DFT results

GaCuPd$_{2}$ [Fm$\bar{3}$m] by r²SCAN → theoretical energy band gap 0.00 eV
CdRaOSe [P6$_{3}$mc] by r²SCAN+rVV10 → theoretical energy band gap 1.84 eV
InNaRb$_{2}$Sb$_{2}$ [Ibam] by HSE → theoretical energy band gap 1.33 eV
NiRuGe [Cm] by HSE → theoretical energy band gap 0.00 eV